First-principles data

r2SCAN+rVV10 predicts that the (2 1 0) surface plane of Tl₄PdI₆ (No. 128) has a surface energy of 0.24 J m⁻².

DFT-r2SCAN predicts that the (311) surface of NiSi2 (Fm-3m) (no spin) has a surface energy of 1.39 J m⁻².

r2SCAN+rVV10 gives the (1 1 0) surface plane of HgCdTe₂ (No. 65) a surface energy of 0.15 J m⁻².

DFT-r2SCAN gives the (1 1 0) surface plane of CsZnGaTe₃ (No. 15) a surface energy of 0.26 J m⁻².

DFT-r2SCAN predicts that the (2 1 1) surface plane of chalcopyrite CdSnP₂ (No. 122) has a surface energy of 0.73 J m⁻².

DFT-r2SCAN predicts that the (0 1 0) surface plane of Cu₂MgTe₂ (No. 43) (remark: perhaps lowered by a distortion) has a surface energy of 0.31 J m⁻².

DFT-r2SCAN predicts that the (2 0 1̄) surface plane of Hf₈C₄N₃ (No. 12) has a surface energy of 1.89 J m⁻².

DFT-r2SCAN gives the (11-23) surface of BaSr2PN (P63/mmc) (remark: perhaps lowered by a distortion) a surface energy of 0.65 J m⁻².